Pb2CdSnTe4 [Cmme] by AM05 → near-Fermi-level density of states (DOS, window half-width ≈ 0.4 eV) 0.117 states/eV per atom
Ca3MgZn2N2Bi2 [Pm] by r2SCAN meta-GGA → ⟨dNN⟩ (Bi site, 2-fold coordination) 2.635 angstrom
ScPtNiGe2 [I-4m2] by SevenNet-0 (machine-learned potential) (remark: without LO-TO splitting) → highest phonon wavenumber at q = 0 (without LO–TO splitting) 289 1/cm
BaAl2Zr2O8 [P-3] by r2SCAN meta-GGA → cell parameter a 5.692 angstrom, c lattice constant 8.223 angstrom, D_calc 3.611 g/cm3, mean NN distance 1.856 angstrom
Ir8Ag [I4/mmm] by DFT (PBEsol) → V/N 15 Å³ per atom
B2PN [Cmm2], ordered Pmm2 structure with 67% unlike-atom pairs by HSE06 hybrid DFT → calculated energy gap 1.4 eV
TaMoN2 [Pmm2] by r2SCAN meta-GGA → near-Fermi-level density of states (DOS, window half-width ≈ 0.2 eV) 0.374 states/eV per atom, average vF 4.578 10⁵ m/s
MgIrCuZn [Pmmm] by SevenNet-l3i5 (machine-learned potential) (remark: doubtful: it relaxed to a cell whose proportions differ from the given one's by over 8%) → bulk modulus B 138 GPa